DFT results

crystal	case	method	remark	vertical trap level E<sub>T</sub> − E<sub>V</sub>(Si) for charge +1 → 0 [eV]	structural relaxation energy after vertical charging, q = +1 to q = 0 [eV]	1D configuration coordinate offset ΔQ, charge states +1/0 [amu^½ Å]
SiO2 on Si(001) (model 4)	Si dangling bond (backed by three Si, a centre of the Pb family) near the interface, 1.3 Å into the Si from interface 1	HSE	one site in one model; one charge is only metastable; this method failed its lab check	0.07	0.23	2.1